Computed values

With HSE06, we obtain for oxygen vacancy (V_O) in the vicinity of the Al₂O₃/GaN(0001) interface (interface 2, GaN (000-1) (N face)/amorphous Al₂O₃, d = 1.1 Å into the Al₂O₃, site bonded to 3 Al atoms) (remark: one site in one model; one charge is only metastable; the glass itself may hold the carrier; the defect moves or rebonds away from this site; not converged with the cell's size; this method missed its lab check) a transition level above valence band of GaN (-1/-2) of 4.11 eV, a transition level below conduction band of GaN (-1/-2) of -0.89 eV, a transition level above valence band of amorphous Al2O3 (-1/-2) of 5.43 eV and a transition level below conduction band of amorphous Al2O3 (-1/-2) of 0.01 eV. With TASK, we obtain for H_i near the SiO₂/GaN interfaces (polar faces of GaN) (4.8 Å inside GaN from interface 2, where its N face (000-1) meets SiO₂, charge +1 geometry bonded to 1 N, charge -1 geometry bonded to 3 Ga) (remark: one site in one model; the same calculation in HSE06 missed its lab check) a transition level above valence band of GaN (+1/-1) of 2.40 eV. With TASK, we obtain for H_i near the Si₃N₄/GaN interfaces (polar faces of GaN) (0.0 Å into the amorphous Si3N4 from interface 2, the N face, (000-1), of GaN against Si3N4, bonded to 1 N at charge +1, bonded to 1 N at charge -1) (remark: one site in one model; a metastable level in HSE06; the defect moves or rebonds away from this site; the H stays a proton, with its electrons on the stack's own atoms; the same calculation in HSE06 missed its lab check) a transition level above valence band of GaN (+1/0) of 2.98 eV. Calculations on interstitial H near the pseudomorphic Al₀.₂₅Ga₀.₇₅N/GaN(0001) interface (0.1 Å into the Al0.25Ga0.75N from interface 2, the N face, (000-1), of GaN against Al0.25Ga0.75N, bonded to 1 Ga + 1 N at charge +1, bonded to 1 Al + 2 Ga at charge -1) with HISS (remark: one site in one model; a metastable level in HSE06; the same calculation in HSE06 missed its lab check) yield a transition level above valence band of GaN (0/-1) of 2.26 eV.